DFT results

Formula	Symmetry	Method	Median energy of the optical transitions [eV]
SnSi5N8	Pm, no. 6	G0W0+BSE	9.368